DFT results

SmPt2Si2(101) slab (P4/nmm) by DFT (r2SCAN) → E$_{vac}$ − E$_{F}$ 3.26 eV
Pt$_{2}$ScSi (Cmcm, orthorhombic), (130) surface plane by DFT (r2SCAN) → E$_{vac}$ − E$_{F}$ 4.37 eV